We ran r2SCAN meta-GGA on Ba2ZnMoN4 (Pmmn) and found that its mean Bader basin volume (Ba) is 24.4 Å³, its mean Bader basin volume (Zn) is 12.6 Å³, its mean Bader basin volume (Mo) is 12.0 Å³ and its mean Bader basin volume (N) is 16.4 Å³.